According to DFT (r2SCAN), a neutral palladium-site vacancy (v_Pd) (site 3 of 4) in Nb2 Pd9 V1 [P4/mmm, #123] (24 atoms/cell) (remark: doubtful) has a density of states within about 0.4 eV of the Fermi level of 0.653 states/eV per atom. At the optB88-vdW level, Ca substituting for Y in Ba2YTaO6 [I4/m] (1 in 4) (remark: doubtful: it includes the strain energy of another functional's geometry) shows a substitution energy of 3.76 eV. According to HSEsol, Nb substituting for Si in fluorite-type CoSi2 [Fm-3m] (1 in 16) has a density of states within about 0.4 eV of the Fermi level of 0.293 states/eV per atom. At the DFT (r2SCAN) level, Co2 Fe1 Ni2 Pt5 [P2/m, #10] shows a density of states within about 0.2 eV of the Fermi level of 0.769 states/eV per atom, a spin polarisation near the Fermi level of -59.17 % and a largest spin moment on one atom of 3.368 μB. According to DFT (PBEsol), Au substituting for Pt in Pt3NiSe8 [R-3m] (1 in 12) (remark: doubtful: it includes the strain energy of another functional's geometry) has a substitution energy of 1.43 eV. At the DFT (PBEsol) level, a neutral Si vacancy (site 1 of 2) in Pt2GeSi [Pmc21] (32-atom cell) shows a density of states within about 0.4 eV of the Fermi level of 0.255 states/eV per atom. According to HSEsol, the (100) ordered Cd0.8Hg0.2Se surface [I-4m2, #119] (d_slab = 8.6 Å) has an ionization energy of 6.20 eV. At the DFT (r2SCAN) level, a neutral cobalt-site vacancy (V_Co) in Al4 Co2 Cu1 Ru1 [R-3m, #166] (32 atoms/cell) shows a mean outward shift of the defect site's first shell of neighbours of -0.008 Å and a largest shift of a host atom of 0.061 Å. According to PET-OMAD-S (machine-learned potential), the (001) C4 Ti2 V3 surface [C2/m, #12] (d_slab = 19.0 Å) has a surface energy of 2.13 J/m2. At the DFT (r2SCAN) level, strontium at the barium position (Sr_Ba) (8-fold site) in Ba2 O5 Sc2 [P4/mmm, #123] (1 in every 8 substituted) shows a lattice constant a of 4.144 Å, a lattice constant c of 8.148 Å, a mean distance from the doped site to its 8 nearest neighbours of 2.675 Å and a change in volume per atom of -1.360 %. At the r2SCAN+SOC level, the (110) Ag1 La2 Sc1 surface [P4mm, #99] (d_slab = 10.0 Å) (remark: doubtful: it includes the strain energy of another functional's geometry) shows a surface energy of 0.79 J/m2. According to PET-OMAD-S (machine-learned potential), the (11-20) Au2 In2 Pd3 Sn1 surface [R3m, #160] (d_slab = 11.1 Å) (remark: doubtful: the cells may differ in a second way, such as a distortion that only some of them made, so their differences needn't come from the stated change) has a surface energy of 0.83 J/m2. At the TPSSh level, Cu4 S6 Se1 Si2 Te1 Zn2 [Pm, #6] (remark: doubtful: it includes the strain energy of another functional's geometry) shows an energy of mixing from Cu2ZnSiS3Te and Cu2ZnSiS3Se in the Cc structure of 0.038 meV/atom. According to rev-vdW-DF2, a neutral Pt vacancy in Rh3PtAl4 [P4/mmm] (32-atom cell, from the pure elements) (remark: doubtful: it includes the strain energy of another functional's geometry) has a formation energy of 1.53 eV. According to hybrid DFT (HSE06), hafnium at the vanadium position (Hf_V) in Ge1 Si1 Ti2 V2 [P4mm, #99] (1 in every 8 substituted) has a density of states within about 0.4 eV of the Fermi level of 0.446 states/eV per atom. At the DFT (r2SCAN) level, cesium at the barium position (Cs_Ba) (8-fold site) in Ba3 Sn2 Zn2 [C2/m, #12] (1 in every 12 substituted) shows a lattice constant a of 12.65 Å, a lattice constant b of 5.133 Å, a lattice constant c of 8.208 Å, a mean distance from the doped site to its 8 nearest neighbours of 3.707 Å and a change in volume per atom of 0.855 %. According to hybrid DFT (HSE06), the (100) Ga1 Nb6 Pt1 surface [I4/mmm, #139] (d_slab = 9.5 Å) has a work function of 4.58 eV. According to r2SCAN+D3(BJ), Al1 In1 N4 Sc2 [P4mm, #99] has a hole mass (harmonic mean over directions) of 0.604 m_e. At the DFT-LDA level, Mo2 Ta1 Ti2 [R-3m, #166] shows a formation energy of -0.16 eV/atom. At the DFT (r2SCAN) level, Ba3 Sr4 [I4/mmm, #139] shows a volume of 59.9 Å³/atom. At the MACE-MPA-0 (machine-learned potential) level, Ca4FeO5 [I4/m] shows a lowest optical phonon at the zone centre (negative if imaginary) of 97.51 cm⁻¹. At the r2SCAN+SOC level, neutral antisite copper on the palladium sublattice (Cu_Pd) in Al2 Cu1 Pd1 [P4/mmm, #123] (32-site supercell, all Δμ = 0 relative to the elemental phases) shows a formation energy of 1.46 eV. According to DFT (r2SCAN), neutral hydrogen in an interstitial position (H_i) in Al3 As6 Ga1 In2 [P31m, #157] (36 atoms/cell) has a largest shift of a host atom of 0.490 Å. According to hybrid DFT (HSE06), Co6 Mn5 Si1 [Immm, #71] has a net magnetic moment of 2.18 μB/atom.